First-principles data

| Crystal | Symmetry | Theory | Result |
|---|---|---|---|
| AsCaLi$_3$Te | Pmc2$_1$, orthorhombic | r2SCAN meta-GGA | net magnetic moment μ 0.00 μB per atom |
| CaH$_2$S$_2$ | P$\bar{3}$m1, trigonal | r2SCAN+rVV10 | heat of formation -1.05 eV per atom |
| D023 MgAg3 | I4/mmm | r2SCAN meta-GGA | net magnetic moment μ 0.00 μB per atom |
| Cl$_9$Mo$_2$Rb$_3$ | R3m, rhombohedral | r2SCAN+U+rVV10 | D$_{calc}$ 3.35 g/cc; formation energy ΔE$_{cp}$ relative to the most competing phases -48 meV per atom |
| F$_6$MnSi | P312, trigonal | PET-OMat, Reuss's bound at 300 K (on a structure that the potential relaxed and DFT didn't) | Reuss bulk modulus at room temperature from a machine-learning interatomic potential 56 GPa |
| Rb8Pd3Au2O6 | Pmmm | r2SCAN meta-GGA | net magnetic moment μ 0.00 μB per atom |
| MgNi$_2$O$_4$ | I4$_1$/amd, tetragonal | r2SCAN+U | volume 10.0 A^3/atom |
| perovskite-type NbO$_3$Rb | Amm2, orthorhombic | r2SCAN meta-GGA | D$_{calc}$ 5.45 g/cc; formation energy ΔE$_{cp}$ relative to the most competing phases 28 meV per atom; cohesive energy per atom 5.84 eV per atom |